First-principles data

[DD-RSH-CAM] Y3Al5O12 garnet, point defect Ce_{Al}, on the 16a site with 6 O neighbours at a mean 1.92 Å (remark: the carriers may be the host's own; a charge may not be stable; not checked against measurements): q_min (lowest stable charge state) = -1 e
[B3LYP-D4/C-PCM] Si-Si bond cleavage in Si(OH)3-SiH2PH2 by HF2⁻ in aqueous solution (P-doped Si cluster model), 3 further explicit waters, etchant at 1 mol/L, associative path (remark: this method missed its lab check): Gibbs free energy at 25 °C of the upper point relative to the lower point (points taken from the ωB97M-V barrier) = 77.3 kJ/mol
[optB88-vdW//rev-vdW-DF2] NO adlayer on Al-terminated NiAl(100), 1.0 nm² cell (remark: not checked against measurements; at best metastable in rev-vdW-DF2): integral adsorption energy per adsorbate at 4.0 nm⁻² (negative if bound) = -3.95 eV, integral adsorption energy per adsorbate at 8.0 nm⁻² (negative if bound) = -3.92 eV
[rev-vdW-DF2] reaction N2H4* + F* → NH2NH* + HF* on the Hf/N-terminated HfN(100) surface (remark: this method missed its lab check; freeing the products takes more than this barrier; a lower minimum lies just before the saddle; probably too high; no saddle, and the path may rise further; a reactant or product has no intact minimum): energy barrier of the proposed pathway from the isolated adsorbed reactants = 1.45 eV